First-principles data

* hexagonal W₂Ni₃Si (space group P6₃/mmc), (112̄2) facet: DFT-r2SCAN (remark: on (11−22), S next to Ni and W, H to W) r2SCAN H₂S* dissociation barrier 0.22 eV, r²SCAN transition state energy for dissociative chemisorption of H₂S -1.04 eV, EFS(H₂S dissociation, adjacent fragments, r²SCAN) -2.41 eV